{"formula": "acetic-acid-assisted wet-etch step in which water cleaves the Si-O bond of SiF3-OSiH3, a cluster representing SiO2", "case": "3 additional explicit H₂O, etchant at 1 mol L⁻¹, associative reaction path", "xc": "ωB97M-V/SMD//B3LYP-D4", "remark": "this method missed its lab check", "free energy of the Si–O bond-breaking transition state TS4 relative to the isolated reactants at 25 °C [kJ/mol]": 28.2, "G_rel of the product complex (25 °C, reference: infinitely separated reactants) [kJ/mol]": 19.1}
{"formula": "the aqueous cleavage of the Si-O bond of SiF3-OAl(OH)3⁻ (a cluster model of a silicate of Al) by HF", "case": "3 further explicit waters, etchant at 1 mol/L, associative path", "xc": "r²SCAN-D4/SMD//B3LYP-D4", "remark": "this method missed its lab check; in ωB97M-V/SMD it lies below a neighboring minimum, so is no barrier from that side; includes the metal's uptake of water; the metal may hold too few waters; forms with a further bridge, which can be much lower, were left out", "ΔG(TS4) vs. separated reactants (H transfer, 25 °C) [kJ/mol]": -17.5}
{"formula": "silicon nitride wet-etch step in which aqueous F⁻ with NH4⁺ breaks the Si-N bond of the model cluster Si(NH2)F2-N(SiH3)2", "case": "associative route in 1 M pre-associated etchant with 3 extra explicit solvent waters", "xc": "PBE0-D3(BJ)/SMD//B3LYP-D4", "remark": "this method missed its lab check", "ΔG(TS4) vs. separated reactants (H transfer, 25 °C) [kJ/mol]": -19.4, "free energy ΔG of the fourth reaction intermediate referenced to infinitely separated reactants (adduct, 25 °C) [kJ/mol]": -17.4, "Gibbs free energy at 25 °C of the fifth transition structure (breaking Si–N bond) referenced to the infinitely separated reactants [kJ/mol]": -6.3, "G_rel of the product complex (25 °C, reference: infinitely separated reactants) [kJ/mol]": -58.8}
{"formula": "aqueous-phase scission of the silicon–oxygen bond in SiF3-OSiH3 (a molecular model for SiO2) by the F⁻ ion", "case": "1 extra explicit H2O, 1 M etchant, associative mechanism", "xc": "ωB97M-V/C-PCM//B3LYP-D4", "remark": "this method missed its lab check; with so few waters the separated reactants lie too high, so the etchant seems too reactive", "free energy of the Si–O bond-breaking transition state TS4 relative to the isolated reactants at 25 °C [kJ/mol]": -34.6, "G_rel of the product complex (25 °C, reference: infinitely separated reactants) [kJ/mol]": -67.3}